Relaxed structures from a DFT study of Te on Ge's site at the perfect screw dislocation in Ge (Fd-3m)

They can include metastable forms and reference structures, such as a clean host or a free molecule. Learned potentials proposed many of the starting structures, and made any amorphous part.

The defect in the dipole's cell (Ge575Te, charge +2, net moment 0.1 μB), relaxed in r2SCAN:
576
Lattice="21.2816 -19.7002 2.0054 20.7081 19.7002 -2.014 0 0 16.0607" pbc="T T T"
Ge 30.173 10.255 -1.01
Ge 27.839 9.484 -0.778
Ge 13.865 6.903 -0.66
Ge 13.871 9.362 -0.727
Ge 25.52 6.201 -0.563
Ge 16.187 10.206 -0.587
Ge 23.174 10.287 -0.572
Ge 16.188 12.667 -0.553
Ge 25.488 13.592 -0.614
Ge 18.552 6.139 -0.491
Ge 20.865 6.984 -0.481
Ge 20.857 9.444 -0.528
Ge 23.168 12.749 -0.521
Ge 18.502 13.507 -0.478
Ge 18.583 3.681 -0.341
Ge 18.479 15.966 -0.341
Ge 20.784 16.822 -0.32
Ge 20.722 19.278 -0.061
Ge 14.188 -0.474 0.049
Ge 16.445 0.379 -0.03
Ge 40.814 0.404 -0.001
Ge 5.842 0.472 0.082
Te 30.205 0.583 0.235
Ge 25.749 -3.661 0.419
Ge 14.113 -2.938 0.376
Ge 5.716 2.921 0.372
Ge 36.081 3.623 0.387
Ge 33.76 2.755 0.505
Ge 28.09 -2.855 0.577
Ge 8.048 3.672 0.629
Ge 11.826 -6.295 0.746
Ge 11.834 -3.875 0.667
Ge 8.046 6.151 0.733
Ge 30.461 -6.966 0.879
Ge 31.355 6.974 0.873
Ge 31.359 9.437 0.946
Ge 30.462 -9.436 0.956
Ge 10.36 9.42 1.011
Ge 9.472 -6.984 1.08
Ge 10.36 6.952 1.092
Ge 32.77 -6.151 1.228
Ge 29.003 6.278 1.21
Ge 12.695 10.196 1.232
Ge 32.766 -3.661 1.342
Ge 28.983 3.847 1.305
Ge 26.675 10.293 1.279
Ge 26.675 12.762 1.341
Ge 7.066 -2.774 1.434
Ge 12.751 2.798 1.403
Ge 15.05 6.105 1.394
Ge 17.362 9.401 1.436
Ge 24.349 9.475 1.418
Ge 15.013 13.485 1.441
Ge 15.069 3.643 1.55
Ge 22.038 6.171 1.534
Ge 17.368 6.942 1.49
Ge 24.352 7.014 1.455
Ge 19.678 10.243 1.478
Ge 19.671 12.702 1.522
Ge 21.983 13.546 1.51
Ge 4.752 -3.64 1.557
Ge 35.107 -2.937 1.583
Ge 26.7 2.923 1.591
Ge 10.754 -0.568 1.674
Ge 19.757 2.858 1.701
Ge 22.062 3.71 1.678
Ge 21.954 16.004 1.656
Ge 34.963 -0.491 1.87
Ge 17.537 -0.454 2.038
Ge 24.394 -0.398 2.01
Ge 2.295 0.439 1.982
Ge 12.97 0.37 1.964
Ge 19.836 0.403 1.987
Ge 37.291 0.374 1.977
Ge 26.664 0.469 1.982
Ge 6.978 -0.339 2.111
Ge 20.045 -16.841 2.271
Ge 22.349 -15.984 2.294
Ge 22.237 -3.699 2.31
Ge 17.593 -2.912 2.282
Ge 37.257 2.822 2.348
Ge 22.323 -13.525 2.434
Ge 19.955 -7 2.443
Ge 15.285 -3.755 2.384
Ge 24.545 -2.847 2.363
Ge 4.546 3.74 2.385
Ge 17.66 -12.766 2.474
Ge 24.638 -12.685 2.511
Ge 17.648 -10.303 2.529
Ge 24.635 -10.223 2.548
Ge 19.967 -9.462 2.486
Ge 15.301 -6.213 2.525
Ge 22.27 -6.158 2.456
Ge 15.337 -13.607 2.564
Ge 26.955 -6.92 2.63
Ge 10.625 -2.893 2.614
Ge 12.987 -9.496 2.733
Ge 26.952 -9.38 2.69
Ge 12.987 -7.045 2.74
Ge 29.313 -3.646 2.733
Ge 32.555 3.63 2.657
Ge 29.294 -6.125 2.828
Ge 9.201 3.008 2.762
Ge 32.542 6.105 2.798
Ge 9.105 0.598 3.046
Ge 30.176 10.267 3.013
Ge 33.981 -7.048 3.229
Ge 8.299 -6.129 3.159
Ge 30.203 3.008 3.235
Ge 11.549 6.113 3.169
Ge 8.315 -3.654 3.28
Ge 11.552 3.642 3.315
Ge 27.841 7.022 3.282
Ge 13.866 9.394 3.29
Ge 27.844 9.484 3.263
Ge 31.615 -2.867 3.391
Ge 29.995 0.596 3.394
Ge 13.872 6.929 3.359
Ge 16.19 10.212 3.427
Ge 23.17 10.279 3.44
Ge 25.483 13.579 3.388
Ge 18.543 6.131 3.521
Ge 25.519 6.204 3.46
Ge 20.858 6.977 3.53
Ge 20.853 9.437 3.484
Ge 16.184 12.672 3.458
Ge 23.166 12.74 3.49
Ge 18.498 13.514 3.536
Ge 36.283 -3.756 3.587
Ge 3.548 -2.837 3.623
Ge 16.26 2.817 3.616
Ge 25.533 3.745 3.6
Ge 38.591 -2.912 3.687
Ge 23.229 2.893 3.709
Ge 18.572 3.67 3.669
Ge 18.478 15.975 3.674
Ge 20.782 16.826 3.698
Ge 38.535 -0.454 3.926
Ge 3.385 -0.392 3.978
Ge 20.999 -0.424 4.023
Ge 27.87 -0.375 4.017
Ge 16.305 0.37 3.991
Ge 23.28 0.439 4.001
Ge 33.95 0.375 4.019
Ge 40.837 0.402 3.98
Ge 20.704 19.281 3.976
Ge 13.987 -0.49 4.099
Ge 5.641 0.459 4.06
Ge 23.525 -16.807 4.274
Ge 18.864 -16.029 4.311
Ge 18.76 -3.733 4.306
Ge 21.066 -2.88 4.286
Ge 18.788 -6.192 4.444
Ge 25.727 -3.659 4.443
Ge 14.111 -2.938 4.389
Ge 5.715 2.922 4.388
Ge 36.075 3.645 4.422
Ge 18.834 -13.568 4.46
Ge 25.809 -13.503 4.521
Ge 21.15 -12.724 4.451
Ge 21.139 -10.262 4.497
Ge 23.458 -9.423 4.54
Ge 16.473 -7.031 4.519
Ge 23.446 -6.962 4.49
Ge 31.768 -0.587 4.471
Ge 14.166 -12.792 4.622
Ge 16.479 -9.492 4.553
Ge 25.764 -6.123 4.593
Ge 11.778 -3.687 4.644
Ge 28.04 -2.812 4.588
Ge 33.758 2.8 4.571
Ge 28.129 -12.688 4.697
Ge 14.162 -10.334 4.69
Ge 28.13 -10.231 4.713
Ge 11.781 -6.167 4.747
Ge 7.993 3.859 4.684
Ge 8.002 6.278 4.764
Ge 30.47 -6.991 4.899
Ge 31.355 6.949 4.879
Ge 30.459 -9.452 4.969
Ge 10.367 9.423 5.027
Ge 31.356 9.418 4.956
Ge 9.466 -6.966 5.106
Ge 10.356 6.963 5.101
Ge 32.825 -6.305 5.229
Ge 29.033 6.17 5.246
Ge 32.839 -3.886 5.313
Ge 12.698 10.196 5.277
Ge 26.657 10.316 5.291
Ge 7.076 -2.816 5.415
Ge 29.025 3.692 5.354
Ge 15.048 6.09 5.407
Ge 17.362 9.398 5.449
Ge 24.342 9.475 5.433
Ge 26.657 12.773 5.359
Ge 12.762 2.76 5.45
Ge 22.028 6.174 5.549
Ge 17.367 6.935 5.505
Ge 24.342 7.014 5.471
Ge 19.68 10.242 5.491
Ge 19.675 12.703 5.532
Ge 15.022 13.478 5.463
Ge 21.99 13.55 5.522
Ge 4.758 -3.66 5.557
Ge 35.115 -2.94 5.6
Ge 26.698 2.92 5.616
Ge 15.077 3.622 5.569
Ge 9.072 0.551 5.687
Ge 19.747 2.859 5.712
Ge 22.052 3.715 5.691
Ge 21.965 16.011 5.666
Ge 35.196 -0.475 5.917
Ge 17.532 -0.457 6.003
Ge 6.858 -0.388 5.975
Ge 24.443 -0.397 6.045
Ge 2.294 0.437 6.046
Ge 19.814 0.403 5.975
Ge 37.453 0.376 5.999
Ge 26.729 0.475 5.99
Ge 12.852 0.325 6.128
Ge 20.049 -16.845 6.279
Ge 22.354 -15.995 6.303
Ge 22.233 -3.696 6.332
Ge 17.584 -2.913 6.288
Ge 22.328 -13.535 6.446
Ge 15.279 -3.76 6.403
Ge 24.54 -2.844 6.39
Ge 37.286 2.819 6.354
Ge 4.543 3.739 6.397
Ge 17.661 -12.756 6.493
Ge 24.642 -12.695 6.526
Ge 17.65 -10.296 6.546
Ge 19.968 -9.457 6.505
Ge 19.955 -6.997 6.463
Ge 15.299 -6.22 6.531
Ge 22.269 -6.156 6.475
Ge 15.343 -13.595 6.593
Ge 24.632 -10.236 6.562
Ge 26.947 -6.96 6.636
Ge 9.202 2.874 6.63
Ge 12.979 -9.498 6.717
Ge 26.957 -9.425 6.698
Ge 12.977 -7.036 6.704
Ge 29.272 -3.684 6.707
Ge 32.511 3.635 6.699
Ge 29.273 -6.152 6.834
Ge 10.626 -3.021 6.776
Ge 32.527 6.112 6.823
Ge 30.172 10.255 7.021
Ge 31.773 -0.662 7.057
Ge 10.724 -0.612 7.062
Ge 8.278 -6.125 7.183
Ge 11.529 6.106 7.177
Ge 27.824 7.042 7.25
Ge 33.988 -7.051 7.292
Ge 8.275 -3.655 7.328
Ge 31.631 -3.073 7.254
Ge 11.512 3.633 7.299
Ge 13.875 9.355 7.304
Ge 27.835 9.492 7.252
Ge 30.201 2.868 7.356
Ge 13.867 6.898 7.37
Ge 16.19 10.201 7.443
Ge 25.486 13.594 7.414
Ge 18.55 6.14 7.539
Ge 25.514 6.204 7.469
Ge 20.862 6.985 7.549
Ge 20.855 9.446 7.502
Ge 23.172 10.289 7.456
Ge 16.193 12.662 7.474
Ge 23.166 12.751 7.509
Ge 36.294 -3.765 7.594
Ge 3.569 -2.839 7.628
Ge 16.277 2.826 7.643
Ge 25.522 3.746 7.616
Ge 18.506 13.505 7.551
Ge 38.595 -2.914 7.71
Ge 23.216 2.895 7.718
Ge 18.581 3.681 7.689
Ge 18.486 15.964 7.687
Ge 20.79 16.821 7.71
Ge 33.894 0.32 7.896
Ge 38.559 -0.46 7.986
Ge 3.525 -0.39 8
Ge 20.952 -0.423 8.029
Ge 16.445 0.38 8.001
Ge 23.24 0.439 7.992
Ge 40.833 0.405 8.02
Ge 20.732 19.277 7.966
Ge 14.188 -0.474 8.079
Ge 27.84 -0.399 8.055
Ge 5.842 0.472 8.11
Ge 23.519 -16.805 8.298
Ge 18.879 -16.021 8.323
Ge 18.748 -3.728 8.32
Ge 21.052 -2.878 8.3
Ge 30.061 0.543 8.305
Ge 14.114 -2.938 8.406
Ge 5.716 2.92 8.402
Ge 36.084 3.627 8.421
Ge 18.844 -13.564 8.472
Ge 25.811 -13.503 8.546
Ge 21.157 -12.722 8.462
Ge 21.143 -10.263 8.51
Ge 16.463 -7.03 8.537
Ge 23.448 -6.965 8.504
Ge 18.777 -6.189 8.459
Ge 25.74 -3.671 8.451
Ge 33.772 2.758 8.54
Ge 14.152 -12.776 8.64
Ge 16.473 -9.491 8.569
Ge 23.46 -9.424 8.554
Ge 25.767 -6.133 8.6
Ge 28.057 -2.829 8.601
Ge 14.146 -10.307 8.704
Ge 11.834 -3.874 8.697
Ge 8.048 3.67 8.659
Ge 28.124 -12.67 8.763
Ge 28.126 -10.217 8.758
Ge 11.826 -6.295 8.776
Ge 8.046 6.148 8.764
Ge 30.468 -6.986 8.907
Ge 31.351 6.976 8.897
Ge 30.464 -9.451 8.985
Ge 10.362 9.413 9.043
Ge 31.359 9.437 8.975
Ge 9.472 -6.984 9.11
Ge 10.361 6.947 9.123
Ge 28.998 6.283 9.232
Ge 32.794 -6.215 9.255
Ge 32.809 -3.751 9.349
Ge 28.985 3.86 9.295
Ge 12.701 10.177 9.269
Ge 26.669 10.304 9.305
Ge 12.751 2.799 9.435
Ge 15.049 6.106 9.428
Ge 24.346 9.48 9.448
Ge 26.672 12.77 9.37
Ge 7.065 -2.773 9.464
Ge 17.368 6.941 9.522
Ge 24.346 7.02 9.484
Ge 17.362 9.401 9.469
Ge 19.678 10.243 9.51
Ge 15.021 13.472 9.471
Ge 21.983 13.546 9.543
Ge 4.751 -3.637 9.586
Ge 35.126 -2.952 9.607
Ge 26.708 2.923 9.615
Ge 15.069 3.644 9.582
Ge 22.033 6.174 9.566
Ge 19.67 12.702 9.555
Ge 10.755 -0.567 9.704
Ge 19.752 2.859 9.733
Ge 22.055 3.714 9.709
Ge 21.953 16.004 9.689
Ge 35.06 -0.498 9.886
Ge 24.372 -0.399 10.038
Ge 2.301 0.439 10.011
Ge 12.97 0.37 9.995
Ge 19.823 0.405 10.029
Ge 37.357 0.374 10
Ge 26.63 0.46 9.965
Ge 17.528 -0.453 10.075
Ge 6.976 -0.339 10.142
Ge 20.051 -16.84 10.298
Ge 22.353 -15.984 10.323
Ge 22.23 -3.7 10.341
Ge 17.59 -2.911 10.315
Ge 15.283 -3.755 10.416
Ge 24.535 -2.846 10.387
Ge 37.277 2.822 10.37
Ge 4.548 3.741 10.416
Ge 22.325 -13.525 10.463
Ge 17.662 -12.764 10.504
Ge 24.638 -12.686 10.542
Ge 19.967 -9.461 10.517
Ge 19.953 -7.001 10.473
Ge 22.267 -6.159 10.485
Ge 15.342 -13.605 10.594
Ge 17.649 -10.302 10.559
Ge 24.635 -10.225 10.577
Ge 15.299 -6.212 10.556
Ge 10.625 -2.892 10.644
Ge 26.952 -9.385 10.719
Ge 26.956 -6.927 10.654
Ge 29.311 -3.665 10.721
Ge 32.561 3.654 10.664
Ge 12.986 -9.495 10.763
Ge 12.987 -7.044 10.771
Ge 29.294 -6.137 10.847
Ge 9.201 3.007 10.793
Ge 32.55 6.122 10.821
Ge 30.089 0.604 10.922
Ge 30.175 10.273 11.039
Ge 9.104 0.598 11.078
Ge 8.298 -6.127 11.188
Ge 30.211 3.012 11.203
Ge 11.549 6.113 11.202
Ge 33.993 -7.074 11.267
Ge 8.315 -3.652 11.31
Ge 31.641 -2.944 11.341
Ge 11.551 3.642 11.347
Ge 27.832 7.045 11.288
Ge 13.866 9.394 11.332
Ge 27.84 9.499 11.287
Ge 13.872 6.929 11.396
Ge 25.483 13.58 11.421
Ge 25.517 6.211 11.485
Ge 20.852 9.438 11.516
Ge 16.19 10.211 11.462
Ge 23.169 10.28 11.473
Ge 16.184 12.67 11.495
Ge 23.165 12.74 11.523
Ge 36.297 -3.771 11.61
Ge 16.26 2.818 11.649
Ge 25.528 3.751 11.609
Ge 18.542 6.132 11.554
Ge 20.857 6.978 11.563
Ge 18.498 13.514 11.571
Ge 38.601 -2.917 11.717
Ge 3.547 -2.837 11.656
Ge 23.227 2.898 11.736
Ge 18.57 3.671 11.703
Ge 18.475 15.974 11.711
Ge 20.78 16.825 11.733
Ge 27.984 -0.35 11.901
Ge 38.569 -0.459 11.957
Ge 3.383 -0.393 12.012
Ge 16.302 0.372 12.028
Ge 23.282 0.443 12.029
Ge 34.029 0.377 11.984
Ge 40.86 0.402 12.014
Ge 20.703 19.279 12.018
Ge 31.82 -0.598 12.132
Ge 13.985 -0.489 12.133
Ge 21.001 -0.421 12.06
Ge 5.639 0.459 12.093
Ge 23.527 -16.807 12.304
Ge 18.877 -16.025 12.341
Ge 18.761 -3.73 12.338
Ge 21.067 -2.877 12.317
Ge 14.11 -2.937 12.421
Ge 5.714 2.923 12.42
Ge 36.095 3.651 12.442
Ge 18.841 -13.564 12.489
Ge 21.156 -12.719 12.482
Ge 21.144 -10.257 12.526
Ge 23.454 -6.954 12.517
Ge 18.79 -6.189 12.475
Ge 25.744 -3.643 12.455
Ge 25.81 -13.502 12.552
Ge 14.173 -12.782 12.648
Ge 16.482 -9.487 12.582
Ge 23.463 -9.417 12.57
Ge 16.475 -7.027 12.55
Ge 25.775 -6.112 12.615
Ge 28.064 -2.784 12.571
Ge 33.781 2.802 12.555
Ge 28.13 -12.688 12.727
Ge 14.167 -10.326 12.72
Ge 28.13 -10.231 12.742
Ge 11.778 -3.686 12.675
Ge 7.993 3.86 12.715
Ge 11.781 -6.164 12.777
Ge 8.002 6.28 12.795
Ge 30.469 -6.991 12.923
Ge 31.36 6.966 12.896
Ge 30.459 -9.452 12.998
Ge 31.358 9.43 12.983
Ge 9.466 -6.962 13.135
Ge 10.355 6.968 13.132
Ge 10.364 9.43 13.06
Ge 29.032 6.203 13.244
Ge 32.826 -6.309 13.252
Ge 32.839 -3.889 13.32
Ge 29.007 3.734 13.272
Ge 12.691 10.213 13.313
Ge 26.658 10.315 13.323
Ge 7.076 -2.816 13.446
Ge 15.048 6.089 13.442
Ge 26.658 12.772 13.392
Ge 12.761 2.759 13.482
Ge 17.366 6.936 13.538
Ge 24.344 7.014 13.5
Ge 17.362 9.399 13.483
Ge 24.343 9.475 13.465
Ge 19.68 10.242 13.524
Ge 15.015 13.484 13.497
Ge 4.758 -3.66 13.59
Ge 35.121 -2.952 13.614
Ge 26.701 2.938 13.622
Ge 15.076 3.622 13.602
Ge 22.03 6.174 13.579
Ge 19.675 12.703 13.566
Ge 21.99 13.55 13.555
Ge 9.071 0.551 13.719
Ge 19.75 2.859 13.744
Ge 22.054 3.715 13.72
Ge 21.964 16.011 13.7
Ge 35.223 -0.487 13.914
Ge 26.826 0.488 13.907
Ge 17.536 -0.456 14.037
Ge 6.857 -0.387 14.007
Ge 24.507 -0.387 14.045
Ge 19.819 0.404 14.01
Ge 37.473 0.376 14.02
Ge 2.293 0.437 14.084
Ge 12.849 0.325 14.161
Ge 20.057 -16.844 14.31
Ge 22.36 -15.992 14.335
Ge 17.586 -2.911 14.32
Ge 15.281 -3.758 14.434
Ge 22.247 -3.687 14.359
Ge 24.562 -2.836 14.408
Ge 37.29 2.819 14.38
Ge 4.544 3.741 14.429
Ge 22.332 -13.532 14.477
Ge 17.667 -12.752 14.522
Ge 19.973 -9.452 14.535
Ge 19.962 -6.991 14.492
Ge 22.279 -6.148 14.502
Ge 15.349 -13.588 14.618
Ge 24.646 -12.69 14.557
Ge 17.655 -10.291 14.576
Ge 24.636 -10.23 14.592
Ge 15.301 -6.216 14.562
Ge 12.982 -9.49 14.745
Ge 26.961 -9.417 14.727
Ge 12.979 -7.031 14.734
Ge 26.953 -6.95 14.661
Ge 29.273 -3.665 14.7
Ge 31.865 -0.667 14.698
Ge 9.201 2.875 14.661
Ge 32.576 3.671 14.692
Ge 10.626 -3.02 14.807
Ge 32.535 6.145 14.846
Ge 29.279 -6.138 14.856
Ge 10.722 -0.612 15.094
Ge 8.278 -6.125 15.214
Ge 31.622 -3.033 15.239
Ge 11.528 6.108 15.208
Ge 33.974 -7.026 15.334
Ge 30.213 3.103 15.293
Ge 11.511 3.635 15.329
Ge 27.833 7.031 15.277
Ge 8.276 -3.656 15.359
Ge 36.279 -3.759 15.63
Ge 25.531 3.742 15.637
Ge 38.584 -2.912 15.745
Ge 3.568 -2.84 15.661
Ge 16.279 2.825 15.674
Ge 23.225 2.894 15.745
Ge 33.887 0.328 15.854
Ge 38.531 -0.459 16.032
Ge 3.525 -0.391 16.034
Ge 20.985 -0.421 16.05
Ge 23.288 0.438 16.004
Ge 27.76 -0.439 16.069
Ge 23.519 -16.805 16.331
Ge 18.757 -3.724 16.349
Ge 21.064 -2.876 16.328
Ge 18.883 -16.02 16.353
Ge 18.846 -13.562 16.502
Ge 21.159 -12.718 16.492
Ge 21.147 -10.259 16.54
Ge 23.454 -6.957 16.535
Ge 18.783 -6.185 16.489
Ge 25.812 -13.5 16.577
Ge 16.479 -9.485 16.599
Ge 23.465 -9.419 16.584
Ge 16.468 -7.025 16.566
Ge 25.778 -6.127 16.63
Ge 14.165 -12.762 16.667
Ge 14.151 -10.296 16.732
Ge 28.124 -12.664 16.794
Ge 28.127 -10.21 16.789
